First-principles data

formula, symmetry, case, method, remark, result
"dried amorphous SiO2 substrate with exposed, strained silicon sites and 1.4 × 10¹⁴ free OH groups per cm²", -, "C atom (bonded to 3 H and C; 1.1 Å above the adsorbate-free surface's top heavy atom; one of 2 alike) of intact adsorbed SiH2(NEt2)2, surface concentration Γ = 0.69 nm⁻²", r2SCAN+rVV10, "one small patch, and a learned potential made the glass; the surface is metastable, as it has a lower form; at best metastable, as a reacted form is lower", d(C–H) 1.09 Å; interatomic distance between bonded C atoms 1.52 Å
the aqueous cleavage of the Ge-Si bond of Ge(SiH3)2(OH)-SiH3 (a cluster model of SiGe) by HF2⁻ with NH4⁺, -, "3 further explicit waters, etchant at 1 mol/L, its parts already together, direct path with no adduct", r2SCAN-D4/SMD//B3LYP-D4, this method missed its lab check; ωB97M-V's barriers for Ge and SiGe are far above those from measured etch rates, activation free energy at 25 °C (largest rise from the reactants or any earlier minimum) 151.9 kJ/mol; common logarithm of the transition-state theory (TST) rate per bond per second with 1 molar pre-associated etchant at 25 °C -13.8
cubic copper, "Fm-3m, cubic", "(111) cleavage with Sn replacing Cu atoms at the fracture plane, Γ_Sn = 9.04 nm⁻² (1 per 2 primitive 2D cells), cell charge q = 0, cleaved between atomic planes spaced by 2.06 Å", DFT-r2SCAN, not checked against measurements; the guests by themselves already part the crystal, relaxed work of separation W_sep (both surfaces combined) 1.292 J m⁻²
cubic tungsten, "Im-3m, cubic", "Ni randomly substituted for W, concentration of 12.0 per 100 host sites", DFT-PBEsol, -, shortest Ni–Ni distance 2.60 Å; d_min(Ni–W) 2.54 Å; shortest W–W distance 2.61 Å
the reaction Co(iPr-amd)2* → Co(iPr-amd)* + iPr-amd* on Si-terminated CoSi2(111) precovered with 4.0 I per nm², -, "1.49 nm² cell, iPr-amd: N,N'-diisopropylacetamidinate", harmonic transition-state theory on RPBE//rev-vdW-DF2, "a lower path may have been missed; any barrier to entering the layer is left out; may be too fast, as any rise to the separated fragments isn't counted; may be bound too weakly, as this method favours another spin", "log₁₀ of the reaction probability per gas-surface collision at 300 °C, without blocking by the layer -43.5"
am-In2O3, -, "O atom (bonded to 4 In; 3.26 Å from the defect) at an O vacancy (charge 0; the missing O was bonded to 4 In; nearest metals In at 2.0 Å, In at 2.2 Å, In at 2.5 Å, In at 2.5 Å and In at 3.4 Å)", DFT-r2SCAN, not checked against measurements; a learned potential made the glass; it may ionize in a larger cell; with the core hole its sign may differ, initial-state O 1s core-level binding energy shift relative to the O average in the defect-free film 0.02 eV; initial-state ΔBE(O 1s) vs. the same atom without the defect 0.08 eV
"Ir(111), with a quarter layer of O in fcc hollows (2×2)", -, "reacted SiBr4 (split into Br2Si (on Ir and O) and 2 × Br (on Ir)), coverage 0.98 per nm²", r2SCAN on r2SCAN+rVV10 geometries, other products may be lower, surface work function in the presence of the adsorbate 5.48 eV
low-density a-InGaZnO4 model with ρ = 4.75 g·cm⁻³, -, O vacancy holding one H (charge 0; with one electron trapped on metals), HSE06 on r2SCAN geometries, not checked against measurements; a learned potential made the glass; such forms are almost never the stable ones; some sites may ionize in a larger cell; some sites have a separate and much higher structure than the next lower charge's, "average overall EPR linewidth (standard deviation) from In, Ga and H hyperfine interactions for 25 sites 482.5 mT; second-moment width √M2 of the whole EPR spectrum from In, Ga and H hyperfine couplings (lowest of 25 sites) 10.4 mT; highest root-mean-square width of the overall ESR hyperfine envelope from In, Ga and H nuclei among 25 sites 841.3 mT; site-to-site scatter (1σ, 25 sites) in the standard deviation of the entire EPR pattern arising from In, Ga and H hyperfine interactions 280.1 mT"
O_i near the a-HfO2/a-In2O3 interface, -, "2.4 Å inside amorphous HfO2 from interface 1, 1×Hf + 2×O bonding in charge state +2, 2×Hf + 2×In in charge state -2", HISS, one site in one model; the defect moves or rebonds away from this site; the same calculation in HSE06 missed its lab check, U_eff = E(q+1) + E(q−1) − 2E(q) at q = 0 1.55 eV; U_eff = E(q+1) + E(q−1) − 2E(q) at q = -1 -1.29 eV
bare β-Ga2O3 (010) surface, -, "Cl atom (in Cl3Zr; bonded to Zr) of reacted ZrCl4 (split into Cl3Zr (on Ga and O) and Cl (on Ga)), surface concentration Γ = 0.73 nm⁻²", r2SCAN+rVV10, "the surface is metastable, as it has a lower form; other products may be lower", d(Cl–Zr) 2.38 Å; height relative to the topmost heavy atom of the surface before adsorption 3.9 Å
a-Ga-Zn-O (cation ratio Ga:Zn = 1:2), -, "O atom (bonded to 1 Ga and 2 Zn; 3.83 Å from the defect) at an O vacancy with one H 3.8 Å away (charge -1; as H on metal; the missing O was bonded to 2 Ga and 1 Zn; the metals nearest to the vacant site are Zn at 1.7 Å, Ga at 1.8 Å, Zn at 2.1 Å, Zn at 2.4 Å and Zn at 2.8 Å)", LAK on r2SCAN geometries, "such values missed their lab check; a learned potential made the glass; metals trap two of the electrons, and in HSE06 such forms are almost never as stable as charge +1", ¹⁷O quadrupole coupling C_Q (eQV_zz/h) -2.32 MHz
zinc blende silicon carbide, -, "nickel on the silicon site (Ni_Si), 3C polytype, charge +1, spin 1/2, about C3v symmetry, nucleus: C with 4 Si at 1.88 to 1.89 Å, 4.72 Å from the atom with the most spin, mean of 3 alike", r2SCAN on HSE06 geometries, -, ∫(ρ↑ − ρ↓) dV over the atom's Voronoi cell 0.025 electrons
(0001) face of beta-Si3N4 carrying 6.0 NH2 sites and 6.0 NH sites per nm², -, "band of the N-H stretch of hydrogen-bonded NH2 bonded to Hf and Si (one mode per cell) at the reacting site after the step N-H* + HfCl4 → N-HfCl3* + HCl, lateral cell size 1.5 nm²", r2SCAN+rVV10, not checked against measurements; the product may have lower forms, IIR per cell (E ⊥ surface) 30 km/mol
"Sr+Ti co-substituted GaN in the zinc blende structure (cation site fractions: Sr 4.17%, Ti 4.17%)", -, "0 GPa, Ga44Sr2Ti2N48 quasirandom supercell, single configuration", r2SCAN+rVV10, -, cell volume normalised by the number of cation sites 23.33 Å^3
O diffusion along the Σ9 (114)[1-10] symmetric tilt grain boundary in bcc Nb, -, -, DFT-r2SCAN, this method missed its lab check, "segregation energy, E_seg, with respect to the most stable bulk site in Nb (negative for attraction) 0.13 eV"
gallium nitride, -, "complex formed by a vacant nitrogen site and manganese on the gallium site (Va_N–Mn_Ga), charge +3, spin 2, about Cs symmetry, nucleus: N with 1 Mn at 1.88 Å and 3 Ga at 1.93 to 1.99 Å, 1.88 Å from the atom with the most spin, mean of 2 alike", r2SCAN on HSE06 geometries, in a test radical the isotropic part was over 25% off the all-electron value, isotropic hyperfine parameter A_iso of ¹⁴N 1.18 MHz; nitrogen-14 anisotropic hyperfine parameter (A∥ − a)/2 -1.27 MHz